DFT results

Task: estimate the r2SCAN meta-GGA result for Hf4FePd15 (P4/mmm).
Answer: volume 15.5 Å3/atom

Task: estimate the r2SCAN meta-GGA result for rhombohedral Ba1 Ga1 Ni2 (R-3m, no. 166).
Answer: n(Ga 4p) per atom summed over filled states 2.9 and occupied Ga 4p band centre relative to E_F -2.75 eV

Q: What does r2SCAN meta-GGA give for Mg3NiAu4 (P4/mmm)?
A: The volume is 16.5 Å3/atom.

Task: estimate the r2SCAN meta-GGA result for Ca5AuSi2 (I4/mcm).
Answer: density of states at the Fermi level with spin-orbit coupling 0.52 per eV per atom

Task: estimate the r2SCAN+rVV10 result for monoclinic Br2 I1 Li1 Sr1 (P21/m, no. 11).
Answer: formation energy per atom -1.95 eV atom⁻¹

Task: estimate the r2SCAN shifted to the HSE06 gap result for rhombohedral F12 Ga3 K1 Rb2 (R-3m, no. 166).
Answer: lowest photon energy with direct absorption coefficient α_dir ≥ 1 μm⁻¹ 8.10 eV, calculated blueshift of the absorption onset from the bandgap 0.09 eV, lowest photon energy with direct absorption coefficient α_dir ≥ 10 μm⁻¹ 9.02 eV, absorption coefficient at 589 nm from direct transitions 0.00 per μm and ideal solar cell efficiency η (thickness L = 0.5 μm, direct absorption) 0.0 %

Q: What does r2SCAN meta-GGA give for orthorhombic Pt1 Sn1 Sr1 Zn2 (Imm2, no. 44)?
A: The n(Pt 5d) per atom summed over filled states is 9.3, the occupied Pt 5d band centre relative to E_F is -3.23 eV, the n(Zn 3d) per atom summed over filled states is 10, the occupied Zn 3d band centre relative to E_F is -7.40 eV, the n(Sn 5s) per atom summed over filled states is 1.7 and the occupied Sn 5s band centre relative to E_F is -7.60 eV.

Q: What does r2SCAN meta-GGA give for orthorhombic Cu1 Rh1 Zr1 (Cmcm, no. 63)?
A: The volume is 16.1 Å3/atom.

Q: What does r2SCAN meta-GGA give for the Mössbauer hyperfine parameters of 197Au in cubic Au1 Cu1 In1 Y1 (F-43m, no. 216)?
A: The Au Mössbauer ΔE_Q is 0.00 mm/s.

Q: What does r2SCAN+rVV10 give for CsNp2Cl6 (C2/m)?
A: The volume is 37.5 Å3/atom.

Q: What does r2SCAN meta-GGA give for tetragonal Ag3 Ga1 Pd4 (I4/mmm, no. 139)?
A: The g(E_F) is 0.22 per eV per atom.

Task: estimate the r2SCAN meta-GGA result for ThRh2Cd (P4/mmm).
Answer: L* value 78, a* value 0.00, b* 5 and colour coordinate C* (CIELAB) 5

Q: What does r2SCAN+rVV10 give for rhombohedral Ga1 Ge3 Se4 Y8 (R-3m, no. 166)?
A: The formation energy per atom is -1.56 eV atom⁻¹.

Q: What does r2SCAN+rVV10 give for orthorhombic Bi1 Ga1 La4 N1 (Cmcm, no. 63)?
A: The average interband dielectric loss factor ε″ over the 800–2500 nm band is 22.

Task: estimate the r2SCAN+rVV10 result for C8H16HgMnN12S8 (I-4).
Answer: valence band effective density of states N_v at 300 K 5.2e+20 per cm³, ΔE to next VB (same spin) 0.28 eV and energy distance to the opposite-spin VBM 0.45 eV

Q: What does r2SCAN meta-GGA give for orthorhombic Hf1 N3 Zr5 (Cmmm, no. 65)?
A: The free-carrier plasma energy without interband screening is 3.89 eV, the unscreened plasma energy (minimum over polarisation directions) is 2.94 eV, the solar absorptance α_s (opaque) is 49 %, the VLT (10 nm film) is 33 % and the average interband dielectric loss factor ε″ over the 800–2500 nm band is 23.